Q: What does r2SCAN+U give for cubic F₁₂Mn₄Rb₃ (No. 229)?
A: The colour parameter L* is 8, the CIELAB a* is -3, the color parameter b* is -12 and the chroma C* is 13.

Q: What does r²SCAN give for tetragonal Al₂TiZr (No. 123)?
A: The colour parameter L* is 75, the CIELAB a* is 2, the color parameter b* is 1 and the chroma C* is 2.

Q: What does r²SCAN give for monoclinic Cu₂Pt₅ (No. 15)?
A: The colour parameter L* is 85, the CIELAB a* is 1, the color parameter b* is 3 and the chroma C* is 3.

Q: What does r²SCAN give for cubic AlFeHfNi (No. 216)?
A: The colour parameter L* is 73, the CIELAB a* is 2, the color parameter b* is 6 and the chroma C* is 6.